Simulation summary

G0W0@r2SCAN run on Pt3 Ti5 (P63/mcm), start: r²SCAN finished: lifetime of electrons at 2 eV by G0W0 = 2.9 fs, inelastic mean free path of electrons at 2 eV by G0W0 = 0.5 nm, lifetime of holes at 2 eV by G0W0 = 3.2 fs, inelastic mean free path of holes at 2 eV by G0W0 = 1.1 nm, inelastic mean free path of electrons at 5 eV by G0W0 = 0.4 nm
G0W0@r2SCAN run on Au1 Y1 (Cmcm) finished: lifetime of electrons at 2 eV by G0W0 = 3.9 fs, inelastic mean free path of electrons at 2 eV by G0W0 = 1.6 nm, inelastic mean free path of electrons at 5 eV by G0W0 = 0.4 nm, lifetime of holes at 2 eV by G0W0 = 2.2 fs, inelastic mean free path of holes at 2 eV by G0W0 = 1.5 nm
G0W0@r2SCAN run on AgGaAl2 (R-3m) finished: lifetime of electrons at 2 eV by G0W0 = 14.0 fs, inelastic mean free path of electrons at 2 eV by G0W0 = 19.0 nm, inelastic mean free path of electrons at 5 eV by G0W0 = 4.1 nm, lifetime of holes at 2 eV by G0W0 = 14.5 fs, inelastic mean free path of holes at 2 eV by G0W0 = 15.1 nm
G0W0@r2SCAN run on TaMoN (P4/nmm) finished: lifetime of electrons at 2 eV by G0W0 = 13.7 fs, inelastic mean free path of electrons at 2 eV by G0W0 = 5.3 nm, inelastic mean free path of electrons at 5 eV by G0W0 = 1.0 nm, lifetime of holes at 2 eV by G0W0 = 13.1 fs, inelastic mean free path of holes at 2 eV by G0W0 = 5.0 nm
G0W0@r2SCAN run on Ta5ZnGe2 (I4/mcm), start: r²SCAN finished: lifetime of electrons at 2 eV by G0W0 = 12.5 fs, inelastic mean free path of electrons at 2 eV by G0W0 = 4.8 nm, lifetime of holes at 2 eV by G0W0 = 6.3 fs, inelastic mean free path of holes at 2 eV by G0W0 = 1.1 nm, inelastic mean free path of electrons at 5 eV by G0W0 = 0.6 nm
G0W0@r2SCAN run on Cu12Be3Si4 (I-43d), start: r²SCAN finished: lifetime of electrons at 2 eV by G0W0 = 19.3 fs, inelastic mean free path of electrons at 2 eV by G0W0 = 9.6 nm, lifetime of holes at 2 eV by G0W0 = 18.0 fs, inelastic mean free path of holes at 2 eV by G0W0 = 4.5 nm, inelastic mean free path of electrons at 5 eV by G0W0 = 1.6 nm
G0W0@r2SCAN run on N2 Sc3 Si1 (P63/mmc) finished: lifetime of electrons at 2 eV by G0W0 = 6.5 fs, inelastic mean free path of electrons at 2 eV by G0W0 = 2.0 nm, inelastic mean free path of electrons at 5 eV by G0W0 = 0.4 nm, lifetime of holes at 2 eV by G0W0 = 13.9 fs, inelastic mean free path of holes at 2 eV by G0W0 = 3.4 nm
G0W0@r2SCAN run on In1 S1 (Fm-3m) finished: lifetime of electrons at 2 eV by G0W0 = 6.8 fs, inelastic mean free path of electrons at 2 eV by G0W0 = 5.4 nm, inelastic mean free path of electrons at 5 eV by G0W0 = 1.4 nm, lifetime of holes at 2 eV by G0W0 = 3.3 fs, inelastic mean free path of holes at 2 eV by G0W0 = 3.2 nm
G0W0@r2SCAN run on Au4 Be2 Bi1 (Cmcm), start: r²SCAN finished: lifetime of electrons at 2 eV by G0W0 = 12.0 fs, inelastic mean free path of electrons at 2 eV by G0W0 = 9.5 nm, lifetime of holes at 2 eV by G0W0 = 11.2 fs, inelastic mean free path of holes at 2 eV by G0W0 = 8.1 nm, inelastic mean free path of electrons at 5 eV by G0W0 = 1.9 nm
G0W0@r2SCAN run on C2 Cu1 Zn3 (P3m1) finished: lifetime of electrons at 2 eV by G0W0 = 13.5 fs, inelastic mean free path of electrons at 2 eV by G0W0 = 9.9 nm, inelastic mean free path of electrons at 5 eV by G0W0 = 2.7 nm, lifetime of holes at 2 eV by G0W0 = 12.5 fs, inelastic mean free path of holes at 2 eV by G0W0 = 8.0 nm
G0W0@r2SCAN run on Ga1 Ni1 (P6/mmm) finished: lifetime of electrons at 2 eV by G0W0 = 8.9 fs, inelastic mean free path of electrons at 2 eV by G0W0 = 7.1 nm, inelastic mean free path of electrons at 5 eV by G0W0 = 2.2 nm, lifetime of holes at 2 eV by G0W0 = 5.0 fs, inelastic mean free path of holes at 2 eV by G0W0 = 0.9 nm
G0W0@r2SCAN run on Mg1 N4 Sc3 (Pm-3m) finished: lifetime of electrons at 2 eV by G0W0 = 11.1 fs, inelastic mean free path of electrons at 2 eV by G0W0 = 6.3 nm, inelastic mean free path of electrons at 5 eV by G0W0 = 1.2 nm, lifetime of holes at 2 eV by G0W0 = 1.1 fs, inelastic mean free path of holes at 2 eV by G0W0 = 0.3 nm
G0W0@r2SCAN run on Cu4 Ga1 Zn3 (Im-3m) finished: lifetime of electrons at 2 eV by G0W0 = 27.8 fs, inelastic mean free path of electrons at 2 eV by G0W0 = 28.2 nm, inelastic mean free path of electrons at 5 eV by G0W0 = 5.9 nm, lifetime of holes at 2 eV by G0W0 = 15.6 fs, inelastic mean free path of holes at 2 eV by G0W0 = 8.9 nm
G0W0@r2SCAN run on C2 Hf1 Ta1 (I41/amd) finished: lifetime of electrons at 2 eV by G0W0 = 11.3 fs, inelastic mean free path of electrons at 2 eV by G0W0 = 8.4 nm, inelastic mean free path of electrons at 5 eV by G0W0 = 1.2 nm, lifetime of holes at 2 eV by G0W0 = 16.6 fs, inelastic mean free path of holes at 2 eV by G0W0 = 12.3 nm
G0W0@r2SCAN run on Y2ScS3 (P63/mmc), start: r²SCAN finished: lifetime of electrons at 2 eV by G0W0 = 3.3 fs, inelastic mean free path of electrons at 2 eV by G0W0 = 1.0 nm, lifetime of holes at 2 eV by G0W0 = 2.6 fs, inelastic mean free path of holes at 2 eV by G0W0 = 0.9 nm, inelastic mean free path of electrons at 5 eV by G0W0 = 0.3 nm
G0W0@r2SCAN run on Bi4InS7 (Cm) finished: lifetime of electrons at 2 eV by G0W0 = 3.6 fs, inelastic mean free path of electrons at 2 eV by G0W0 = 0.9 nm, inelastic mean free path of electrons at 5 eV by G0W0 = 0.8 nm, lifetime of holes at 2 eV by G0W0 = 16.7 fs, inelastic mean free path of holes at 2 eV by G0W0 = 2.9 nm